Simulation summary

MnAlZrO5 [P-1] by r2SCAN+U -> cell volume per atom 11 Å³/atom
hexagonal Mn₅Ge₃ by DFT (PBEsol) -> cell volume per atom 13 Å³/atom
SmAgUO₅ [No. 2] by r2SCAN meta-GGA -> cell volume per atom 15 Å³/atom
Ni₂CoMoO₆ [No. 146] by r2SCAN+U -> cell volume per atom 10 Å³/atom